shorted Hf0.5Zr0.5O2-based FeCAP (Pca21 phase, (001) orientation) with CoSi2(001) electrodes terminated by cobalt, 8 cation planes thick, ordered alloy, fluorite-type CoSi2 strained to fit the film, abrupt single-domain model, polarization counted from cubic fluorite, polarized from bottom to top, with one O moved from the film's outermost layer into the electrode at the top interface, one per 53 Å², neutral cell / r2SCAN+rVV10 (remark: not checked against measurements; the electrode is strained by up to 5.1%) / Bader electron transfer from the defect to the bottom electrode atoms: 0.12 / Bader electron transfer ΔN (defect → top-electrode atoms): -0.87 / Bader charge of the moved O: -1.57 e / depth of the moved O past the electrode's first metal plane: 2.73 Å
a shorted capacitor of polar (Pca21) Hf0.5Zr0.5O2 (111) between Ru(0001) electrodes, 6 cation planes thick, ordered alloy, hcp Ru strained to fit the film, abrupt single-domain model, polarization counted from cubic fluorite, polarized from bottom to top, with one O vacancy just above cation plane 4 from the bottom (by its place in the cubic fluorite), on a site that is threefold in the bulk, one per 45 Å², neutral cell / r2SCAN+rVV10 (remark: not checked against measurements) / Bader electron transfer from the defect to the bottom electrode atoms: 0.10 / Bader electron transfer ΔN (defect → top-electrode atoms): 0.19
shorted Hf0.5Zr0.5O2-based FeCAP (Pca21 phase, (001) orientation) with MoSi2(001) electrodes terminated by silicon, 8 cation planes thick, ordered alloy, tetragonal MoSi2 strained to fit the film, abrupt single-domain model, polarization counted from cubic fluorite, polarized from bottom to top, with one O moved from the film's outermost layer into the electrode at the top interface, one per 53 Å², neutral cell / r2SCAN+rVV10 (remark: not checked against measurements) / Bader electron transfer from the defect to the bottom electrode atoms: 0.13 / Bader electron transfer ΔN (defect → top-electrode atoms): -1.13 / Bader charge of the moved O: -1.59 e / depth of the moved O past the electrode's first metal plane: 2.13 Å
IrO2/o-Hf0.5Zr0.5O2/IrO2 stack in short circuit ((001)-oriented Pca2_1 film, O-terminated (100) electrodes), 8 cation planes thick, ordered alloy, rutile IrO2 strained to fit the film, abrupt single-domain model, polarization counted from cubic fluorite, polarized from bottom to top, with one O moved from the film's outermost layer into the electrode at the bottom interface, one per 79 Å², neutral cell / r2SCAN+rVV10 (remark: not checked against measurements; the defect is spread over several sites; the film became distorted at an interface) / Bader electron transfer from the defect to the bottom electrode atoms: 0.31 / Bader electron transfer ΔN (defect → top-electrode atoms): 0.10 / Bader charge of the moved O: -0.43 e / depth of the moved O past the electrode's first metal plane: 2.96 Å
a shorted capacitor of polar (Pca21) Hf0.5Zr0.5O2 (001) between RhAl(110) electrodes, 8 cation planes thick, ordered alloy, CsCl-type RhAl strained to fit the film, abrupt single-domain model, polarization counted from cubic fluorite, polarized from bottom to top, with one O moved from the film's outermost layer into the electrode at the bottom interface, one per 79 Å², neutral cell / r2SCAN+rVV10 (remark: not checked against measurements; an electrode reconstructed) / Bader electron transfer from the defect to the bottom electrode atoms: -0.39 / Bader electron transfer ΔN (defect → top-electrode atoms): -0.14 / Bader charge of the moved O: -1.57 e / depth of the moved O past the electrode's first metal plane: 1.11 Å